Calculated properties

pristine amorphous Al2O3 surface, reaction AlCl3(py)2* + 3 H* (on O) → Al vacancy holding 3 H + AlCl3(py)2(g) (py = pyridine) at a top Al atom (originally bonded to 3 O), 1.11 nm² surface cell by ωB97M-V//r2SCAN+rVV10 (remark: not checked against measurements; a state may be metastable; crowded by its periodic images; one patch of a glass that a learned potential made) → desorption energy of the etch product 2.58 eV